DFT results

methylated amorphous SiO$_2$ with 2.8 Si-CH$_3$/nm² and 1.4 OH/nm² (model of SiOCH), tris(tert-butoxy)(hydroxy)silane adsorbed, 1.45 nm² supercell, gas pressure 10 Pa / transition-state theory on rev-vdW-DF2//r²SCAN+rVV10 (remark: not checked against measurements; one patch of a glass that a learned potential made; the slab may have a lower form) / log₁₀ of the equilibrium fractional surface coverage of the undissociated molecule at 250 °C, reactions excluded -7.2
clean molybdenum (110) surface, Mo(C6H6)2 adsorbed on a full inhibitor layer of bis(dimethylamino)dimethylsilane (bound by SiMe2(NMe2)2 → SiC6H17N2* + ½ H2; 2.0 per nm²), less one molecule per cell,, 1.54 nm² supercell, gas pressure 10 Pa / transition-state theory on optB88-vdW//r²SCAN+rVV10 (remark: not checked against measurements; a structure isn't fully relaxed; its electronic state is in doubt; the inhibitors move aside, over an unknown barrier; with estimated vibrations) / log₁₀ of the equilibrium fractional surface coverage of the undissociated molecule at 250 °C, reactions excluded 0.0
a-Al$_2$O$_3$ (7.2 OH/nm²), pyrrole adsorbed, 1.11 nm² supercell, gas pressure 10 Pa / transition-state theory on r²SCAN+rVV10 (remark: not checked against measurements; includes a surface proton's move; one patch of a glass that a learned potential made; the slab has a lower form) / log₁₀ of the equilibrium fractional surface coverage of the undissociated molecule at 250 °C, reactions excluded -3.7
clean platinum (111) surface, tricarbonyl(trimethylenemethane)ruthenium adsorbed on a full inhibitor layer of ethanol (bound by EtOH → C2H5O* + ½ H2; 4.2 per nm²), less one molecule per cell,, 1.67 nm² supercell, gas pressure 10 Pa / transition-state theory on rev-vdW-DF2//r²SCAN+rVV10 (remark: not checked against measurements; with estimated vibrations) / log₁₀ of the equilibrium fractional surface coverage of the undissociated molecule at 250 °C, reactions excluded -9.1
non-crystalline Si$_3$N$_4$ with 4.3 surface NH$_2$ and 4.3 surface NH per square nanometer, bis(tert-butylimido)bis(dimethylamido)molybdenum adsorbed on a full inhibitor layer of acetylacetone (enol) (bound by Hacac + NH2* → C5H7O2* + NH3; 3.4 per nm²), 1.16 nm² supercell, gas pressure 10 Pa / transition-state theory on HSE06-D3(BJ)//r²SCAN+rVV10 (remark: not checked against measurements; crowded by its periodic images; one patch of a glass that a learned potential made; the slab has a lower form; with estimated vibrations) / log₁₀ of the equilibrium fractional surface coverage of the undissociated molecule at 250 °C, reactions excluded -8.1
clean tungsten (110) surface, MoCl5 adsorbed on a full inhibitor layer of benzotriazole (bound by benzotriazole → C6H5N3*; 2.0 per nm²), less one molecule per cell,, 1.48 nm² supercell, gas pressure 10 Pa / transition-state theory on r²SCAN+rVV10 (remark: not checked against measurements; with estimated vibrations) / log₁₀ of the equilibrium fractional surface coverage of the undissociated molecule at 400 °C, reactions excluded 0.0
a-InGaZnO$_4$ (6.9 OH/nm²), HfCl4 adsorbed on a full inhibitor layer of (dimethylamino)trimethylsilane (bound by SiMe3(NMe2) + H* → SiC3H9* + C2H7N; 3.4 per nm²), 1.16 nm² supercell, gas pressure 10 Pa / transition-state theory on optB88-vdW//r²SCAN+rVV10 (remark: not checked against measurements; one patch of a glass that a learned potential made; the slab has a lower form; with estimated vibrations) / log₁₀ of the equilibrium fractional surface coverage of the undissociated molecule at 250 °C, reactions excluded -8.7
bare Cu(111), bis(ethylcyclopentadienyl)ruthenium adsorbed on a full inhibitor layer of butylamine (bound by BuNH2 → C4H10N* + ½ H2; 6.1 per nm²), 1.48 nm² cell, gas at 10 Pa / transition-state theory on rev-vdW-DF2//r²SCAN+rVV10 (remark: not checked against measurements; with estimated vibrations) / log₁₀ of the equilibrium fractional surface coverage of the undissociated molecule at 250 °C, reactions excluded -11.7
TiN(111) with θ(O) = 1 at the next N sites and θ(H) = 1/3 on top of the O, tricarbonyl(trimethylenemethane)ruthenium adsorbed on a full inhibitor layer of trimethoxy(propyl)silane (bound by Si(nPr)(OMe)3 + H* → SiC5H13O2* + CH4O; 1.8 per nm²), less one molecule per cell,, 1.62 nm² supercell, gas pressure 10 Pa / transition-state theory on optB88-vdW//r²SCAN+rVV10 (remark: not checked against measurements; with estimated vibrations) / log₁₀ of the equilibrium fractional surface coverage of the undissociated molecule at 250 °C, reactions excluded -4.9
bare Co(0001), tricarbonyl(trimethylenemethane)ruthenium adsorbed on a full inhibitor layer of aniline (bound by aniline → C6H6N* + ½ H2; 2.0 per nm²), 1.47 nm² cell, gas at 10 Pa / transition-state theory on r²SCAN+rVV10 (remark: not checked against measurements; it binds more strongly between the inhibitors; rates may be too high at low temperature; the inhibitors move aside, over an unknown barrier; with estimated vibrations) / log₁₀ of the equilibrium fractional surface coverage of the undissociated molecule at 250 °C, reactions excluded -7.9
a-TiO$_2$ (4.1 OH/nm²), MoO2Cl2 adsorbed on a full inhibitor layer of acetic acid (bound by AcOH + OH* → C2H3O2* + H2O; 4.1 per nm²), less one molecule per cell,, 1.46 nm² supercell, gas pressure 10 Pa / transition-state theory on ωB97M-V//r²SCAN+rVV10 (remark: not checked against measurements; one patch of a glass that a learned potential made; with estimated vibrations) / log₁₀ of the equilibrium fractional surface coverage of the undissociated molecule at 400 °C, reactions excluded -6.5
a-HfO$_2$ (6.7 OH/nm²), tetrakis(ethylmethylamido)hafnium adsorbed on a full inhibitor layer of butylphosphonic acid (bound by BuPO3H2 + OH* → PC4H10O3* + H2O; 3.3 per nm²), less one molecule per cell,, 1.19 nm² supercell, gas pressure 10 Pa / transition-state theory on r²SCAN+rVV10 (remark: not checked against measurements; one patch of a glass that a learned potential made; with estimated vibrations) / log₁₀ of the equilibrium fractional surface coverage of the undissociated molecule at 250 °C, reactions excluded -3.6
clean ruthenium (0001) surface, pivalic acid adsorbed, 1.01 nm² supercell, gas pressure 10 Pa / transition-state theory on optB88-vdW//r²SCAN+rVV10 (remark: not checked against measurements) / log₁₀ of the equilibrium fractional surface coverage of the undissociated molecule at 250 °C, reactions excluded -2.9
hydroxylated monoclinic ZrO2(-111), with 4.5 bridging OH per nm², tricarbonyl(1,3-cyclohexadiene)ruthenium adsorbed, 1.33 nm² cell, gas at 10 Pa / transition-state theory on rev-vdW-DF2//r²SCAN+rVV10 (remark: not checked against measurements) / log₁₀ of the equilibrium fractional surface coverage of the undissociated molecule at 250 °C, reactions excluded -8.8
wz-CoO(0001) with 5.7 bridging OH nm⁻², as a model of the native oxide on cobalt, tetraisopropoxohafnium adsorbed, 1.40 nm² supercell, gas pressure 10 Pa / transition-state theory on rev-vdW-DF2//r²SCAN+rVV10 (remark: not checked against measurements; includes a rearrangement of the surface; this method nearly closes the oxide's gap) / log₁₀ of the equilibrium fractional surface coverage of the undissociated molecule at 250 °C, reactions excluded 0.0
amorphous WO$_3$, OH coverage 4.1 nm⁻² (native WOx model), (benzene)(1,3-cyclohexadiene)ruthenium adsorbed, 1.46 nm² supercell, gas pressure 10 Pa / transition-state theory on rev-vdW-DF2//r²SCAN+rVV10 (remark: not checked against measurements; one patch of a glass that a learned potential made) / log₁₀ of the equilibrium fractional surface coverage of the undissociated molecule at 250 °C, reactions excluded -6.9